Calculated properties

crystal, space group, case, functional, remark, result
GeSnO2, Cmc21, -, rVV10, -, "D_calc 5.429 g/cm^3; mean NN distance 1.998 Å; cell parameter a 4.790 Å; unit cell dimension b 4.989 Å; length of lattice vector c 11.44 Å; ⟨dNN⟩ (Ge site, 4-fold coordination) 2.232 Å"
HfGe2SnO8, #115, -, GGA-PBE, -, atomic volume 11.0 A^3/atom
Li2MnSi2O6, #15, -, PBE+U, -, magnetic moment per atom 0.46 μB/atom
KCaBr2I, #51, -, MACE-MPA-0 (machine-learned potential), -, ΔHf -1.93 eV/atom
FeCoB2, P21/m, +1.2% biaxial strain in the (010) plane, GGA-PBEsol, "doubtful: the average over energy may be far from the value at the Fermi level itself, and can even change the other way", density of electronic states g(E) within roughly 0.2 eV on either side of the Fermi level 0.489 states/eV per atom
YScAlN3, #156, -2.4% axial strain in the [1-100] direction, PET-OMAD-S (machine-learned potential), without LO-TO splitting, highest optical phonon frequency at Γ 683 cm⁻¹
Sn2GeSiO8, Pmmm, -, GGA-PBE, -, ΔHf -1.77 eV/atom
HgGeI4, -, 2D sheet, HSE, -, theoretical Eg (direct) 2.339 eV
ordered Ba0.5Ca0.5F2, #123, +3% equibiaxial strain in (001), r²SCAN, -, "energy relative to the unstrained structure 9.690 meV per atom; average in-plane normal stress (+ tensile, − compressive) 3.441 GPa"
GaAlO3, #161, -, GGA-PBE, -, softest optical mode frequency at q = 0 (negative if unstable) 180.8 cm⁻¹
ordered In0.5Al0.5N, #156, -, GGA-PBE, -, K0 148 GPa
Ti3VO8, #21, "uniaxial [100] strain of -3%, laterally clamped", GGA-PBE, -, highest spin moment of any atom 0.815 μ_B
ordered In0.5Ga0.5P, #31, +1% axial strain in the [100] direction, GFN1-xTB (tight binding), -, atomic volume 24.1 A^3/atom
Sr2SnZrO6, Fm-3m, -, HSE06@PBE, -, theoretical band gap Eg 5.94 eV
FePI, #31, -, MACE-MPA-0 (machine-learned potential), doubtful: it relaxed to a cell whose proportions differ from the given one's by over 8%; without LO-TO splitting, highest optical phonon frequency at Γ 252 cm⁻¹
CsCNS, #62, sheared by +2.4% between the [010] and [001] axes, GGA-PBEsol, -, CBM effective mass 0.88 m₀
AlGaMgO4, R3m, -, GGA-PBE, -, CBM effective mass 0.30 m₀
WTaS2Se2, P3m1, -, rev-vdW-DF2, -, density of electronic states g(E) within roughly 0.2 eV on either side of the Fermi level 0.434 states/eV per atom
B3PAsSb, P3m1, -, B3PW91, -, theoretical Eg (direct) 2.758 eV
ordered GaSe0.5S0.5, -, 2D sheet, r²SCAN, -, CBM depth below vacuum 3.66 eV
Hf2ZrCN, #160, -1% equibiaxial strain in (0001), r²SCAN, -, cell parameter a 3.241 Å; length of lattice vector c 23.90 Å; D_calc 10.87 g/cm^3; mean NN distance 2.228 Å; d_min(C–first shell) 2.209 Å; longest center-to-vertex distance in the C coordination polyhedron 2.363 Å
21R-SiC, R3m, -3% uniaxial strain along [1-100], EDIP (force field), -, "energy relative to the unstrained structure 11.54 meV per atom; σ (uniaxial, tension positive) -11.84 GPa"
Ta2O5, Cmmm, -, GGA-PBE, -, hole effective mass (harmonic mean over directions) 2.077 m₀
K2Co3SnF12, #166, -, PBE+U, -, magnetic moment per atom 0.17 μB/atom